Calculated properties

Zr4Zn2N (No. 227) / r2SCAN+rVV10 / calculated E_gap: 0.00 eV
kesterite Ag2ZnGeS4 (I-4) / TASK / calculated E_gap: 2.21 eV [experimental value: Ag2ZnGeS4 (phase not stated): band gap 2.5 eV (powder)]